First-principles data

We ran r2SCAN+rVV10 on LiRuSn4 (I4/mcm) and found that its shear modulus is 55 GPa and its Young's modulus is 136 GPa.
When cubic Zr₃GeO₈ (P4̄3m) is calculated with r2SCAN meta-GGA, the shear modulus is 99 GPa and the Young's modulus is 262 GPa.
When iseite (Mo₃Mn₂O₈) is calculated with r2SCAN+U, the shear modulus is 64 GPa and the Young's modulus is 170 GPa.
We ran r2SCAN meta-GGA on Zn3P2S8 (C2) and found that its shear modulus is 12 GPa and its Young's modulus is 31 GPa.
We ran r2SCAN+rVV10 on orthorhombic GaCoEr (Pnma) and found that its shear modulus is 49 GPa and its Young's modulus is 124 GPa.
We ran r2SCAN meta-GGA on hexagonal Y₃Ca (P6₃/mmc) and found that its shear modulus is 24 GPa and its Young's modulus is 57 GPa.
When rhombohedral InAg₃Ca₄ (R3̄m) is calculated with DFT-LDA, the shear modulus is 21 GPa and the Young's modulus is 56 GPa.
We ran r2SCAN meta-GGA on MgIr2 (P63/mmc) and found that its shear modulus is 63 GPa and its Young's modulus is 173 GPa.
We ran r2SCAN meta-GGA on rhombohedral CoV₃Hf₂ (R3̄m) and found that its shear modulus is 69 GPa and its Young's modulus is 182 GPa.
We ran r2SCAN meta-GGA on tetragonal Ag₄Mg₅ (I4/mmm) and found that its shear modulus is 31 GPa and its Young's modulus is 81 GPa.
We ran r2SCAN+rVV10 on La5Bi3 (P63/mcm) and found that its shear modulus is 28 GPa and its Young's modulus is 73 GPa.
We ran r2SCAN+rVV10 on hexagonal Bi₂In₂Sr (P6₃/mmc) and found that its shear modulus is 20 GPa and its Young's modulus is 51 GPa.
When tetragonal IrFeO₄ (I4₁md) is calculated with r2SCAN+rVV10, the shear modulus is 85 GPa and the Young's modulus is 226 GPa.
We ran r2SCAN meta-GGA on cubic Ca₃NCl₃ (I4₁32) and found that its shear modulus is 28 GPa and its Young's modulus is 67 GPa.
When Ni7Pt4 (P-1) is calculated with r2SCAN meta-GGA, the shear modulus is 87 GPa and the Young's modulus is 231 GPa.
We ran r2SCAN meta-GGA on tetragonal Ni₄Ca₃Si₄N₃ (I4/mmm) and found that its shear modulus is 61 GPa and its Young's modulus is 159 GPa.